Computed values

## CuInSeS in Cc, ordering with P1 symmetry, 67% of pairs unlike
HSE06 results
remark: doubtful: it includes the strain energy of another functional's geometry
energy relative to the ordered Cc structure: 0.006 meV atom⁻¹

## MgHg2S3 in Cm, Imm2 order
SevenNet-l3i5 (machine-learned potential) results
energy relative to the ordered Cc structure: -0.059 meV atom⁻¹

## AuSn₂Sb₃ in Cm, chemically ordered, Imm2
PET-OMat-S (machine-learned potential) results
energy relative to the ordered Cc structure: 0.228 meV atom⁻¹

## Hg₃SeTe₂ in Cm, chemically ordered, Imm2
PBEsol0 results
remark: doubtful: it includes the strain energy of another functional's geometry
energy relative to the ordered Cc structure: 0.167 meV atom⁻¹